Calculated properties

Calculations on HfWS2Se2 (P3m1) with LDA yield a theoretical energy gap of 0.00 eV. With HSE06, we obtain for Al3Ga5P8 (Amm2) (-1% strain applied along the [001] axis) a theoretical energy gap of 2.20 eV.